- trigonal manganese disulfide (MnS2) (space group P-3m1): r²SCAN+rVV10 largest spin moment on one atom 3.163 μB; vs observed: MnS2 (pyrite, Pa-3): ordered moment 5 μB (for Mn)